Simulation summary

PBEsol run on Nb2Cu, (001) film, about 9 Å thick finished: work function φ = 3.7 eV
N12 run on La2GaAl5(010) surface [No. 38], 6.6 Å thick finished: work function φ = 3.1 eV
GAM run on Ti3Ir2NiIn2Al, (010) film, ≈13-Å-thick layer with the outermost In substituted by Mg, indices in the ordered crystal's lattice basis finished: work function φ = 4.0 eV
HISS run on Zr6FeCo5(010) surface [No. 65], 6.7 Å thick (remark: doubtful) finished: work function φ = 3.9 eV